{"formula": "elpasolite-type K2NaGaF6", "xc": "DFT (PBEsol)", "volume [Å³/atom]": 14.1}
{"formula": "Ag2In2SiSe6", "sg": "Cc", "xc": "r2SCAN+rVV10", "net magnetic moment [μB/atom]": 0.00}
{"formula": "Ba3CaTi4O12", "sg": "Cm", "xc": "DFT (r2SCAN)", "formation energy [eV/atom]": -3.39}
{"formula": "Na2Sn(OH)6", "sg": "R-3", "xc": "r2SCAN+rVV10", "theoretical band gap [eV]": 4.19}
{"formula": "BaMgGeBi", "sg": "I4/mmm", "xc": "r2SCAN+rVV10, for the best-conducting or the mean polarisation", "energy of the lowest plasmon for the best-conducting or the mean polarisation [eV]": 2.17}
{"formula": "LuAlCO", "sg": "P63mc", "xc": "hybrid DFT (HSE06)", "theoretical least direct gap [eV]": 3.36}
{"formula": "LaInOI2", "sg": "P4/nmm", "xc": "hybrid DFT (HSE06)", "theoretical least direct gap [eV]": 2.25}
{"formula": "H2SeO4", "sg": "P-4", "xc": "hybrid DFT (HSE06)", "theoretical band gap [eV]": 6.07}
{"formula": "RbBr2Cl", "sg": "R3m", "xc": "hybrid DFT (HSE06)", "theoretical band gap [eV]": 3.19}
{"formula": "MgThN2", "sg": "P3m1", "xc": "r2SCAN+rVV10", "density [g/cm³]": 7.31, "energy above competing phases [meV/atom]": 116, "cohesive energy [eV/atom]": 5.84}
{"formula": "Na2Ca(SO4)2", "sg": "C2/c", "xc": "DFT (r2SCAN)", "formation energy [eV/atom]": -2.16}
{"formula": "NHF6", "sg": "P3m1", "xc": "the Bethe-Salpeter equation for an X-ray absorption spectrum (on r2SCAN's bands)", "cross-section at the first peak of the N K edge by the Bethe-Salpeter equation [Mb]": 30.526}
{"formula": "AlB2C", "sg": "R-3m", "xc": "DFT (r2SCAN)", "formation energy [eV/atom]": 0.35}
{"formula": "antiperovskite Sr3PbO", "xc": "DFT (r2SCAN)", "density [g/cm³]": 5.85, "energy above competing phases [meV/atom]": -46, "cohesive energy [eV/atom]": 3.87}
{"formula": "vacancy-ordered double perovskite K2PdCl6", "sg": "Fm-3m", "xc": "r2SCAN+rVV10", "theoretical Kane energy of the transition across the least direct gap [eV]": 0.00, "theoretical height of the onset of absorption above the band gap [eV]": 0.63}
{"formula": "Mg2As2O7", "sg": "C2", "case": "no spin", "observed": "Mg2As2O7 (thortveitite type, C2/m): density 4.004 g/cm³ (X-ray density)", "xc": "DFT (r2SCAN)", "density [g/cm³]": 3.97, "cohesive energy [eV/atom]": 4.69}
{"formula": "K2NiF6", "sg": "Fm-3m", "xc": "r2SCAN+rVV10", "density [g/cm³]": 3.33, "cohesive energy [eV/atom]": 3.87}
{"formula": "NaHf3P4", "sg": "R-3m", "xc": "DFT (r2SCAN)", "formation energy [eV/atom]": -1.19}
{"formula": "NaCl-type SnSb", "xc": "r2SCAN, from the Fermi surface", "mean plasma frequency [eV]": 8.67}
{"formula": "CuGaSi2As4", "sg": "I-4", "xc": "hybrid DFT (HSE06)", "theoretical band gap [eV]": 1.10}
{"formula": "LuAgCd3Se5", "sg": "P3m1", "xc": "r2SCAN+rVV10", "formation energy [eV/atom]": -0.95}
{"formula": "SrAuIn2", "sg": "Cmcm", "xc": "DFT (r2SCAN)", "theoretical band gap [eV]": 0.00}
{"formula": "PbHg2I6", "sg": "P1", "xc": "r2SCAN+rVV10", "volume [Å³/atom]": 40.9}
{"formula": "Janus SnSeS", "sg": "P3m1", "xc": "r2SCAN+rVV10 with independent particles and HSE06's gap, at 589 nm", "birefringence at 589 nm, if that lies below the direct gap": 0.092, "refractive index at 589 nm, if that lies below the direct gap": 3.27}
{"formula": "Ba2SrCl6", "sg": "P-62m", "xc": "r2SCAN+rVV10", "theoretical band gap [eV]": 4.82}
{"formula": "Ba2MgCdTe4", "sg": "Pmc21", "case": "temperature: 300, bands: hse06, carriers: electrons, doping: 19", "xc": "r2SCAN's bands fitted to HSE06's (with spin-orbit coupling)", "band gap of the bands used, in HSE06 with spin-orbit coupling [eV]": 1.84}
{"formula": "NaTlAl2Te4", "sg": "I422", "xc": "r2SCAN+rVV10", "density [g/cm³]": 5.51, "energy above competing phases [meV/atom]": 1, "cohesive energy [eV/atom]": 3.30}
{"formula": "Be(SeCN)2", "sg": "Fdd2", "xc": "r2SCAN+rVV10", "lowest optical vibration at Γ [cm⁻¹]": 6, "highest vibration at Γ, with the longitudinal shift [cm⁻¹]": 2218}
{"formula": "PtSeO3", "sg": "C2/m", "xc": "hybrid DFT (HSE06)", "theoretical band gap [eV]": 2.10}
{"formula": "BaZnGe3", "sg": "I-4m2", "case": "wavelength: 800, thickness: 10", "xc": "DFT (PBEsol)", "chroma C*": 1, "share of sunlight that a flat surface absorbs [%]": 37, "transmittance of daylight through a film 10 nm thick [%]": 16, "width of the hyperbolic range of photon energy [eV]": 0.00, "contrast of the reflectance between polarisations at 800 nm [points]": 10}
{"formula": "C11b TaNi2", "xc": "DFT (r2SCAN)", "density [g/cm³]": 12.80, "energy above competing phases [meV/atom]": 4, "cohesive energy [eV/atom]": 6.07, "states at Fermi level [per eV per atom]": 0.39}
{"formula": "NaHfFeH6", "sg": "F-43m", "xc": "DFT (r2SCAN)", "net magnetic moment [μB/atom]": 0.00}